the reaction cyclo[CCCHCHCH]* → CHCHCCCH* on Co/Si-terminated CoSi(100) precovered with 16.2 Si per nm², 1.17 nm² cell; optB88-vdW//rev-vdW-DF2 (remark: the same calculation in rev-vdW-DF2 missed its lab check on clean surfaces' barriers; the surface itself rearranges; the layer rearranges into a lower form than its reference; an adsorbed state may be short-lived; the barrier may be far too high, as the path may not begin at the reactant's lowest pose; the layer is metastable); reverse activation barrier from the adsorbed product: 1.20 eV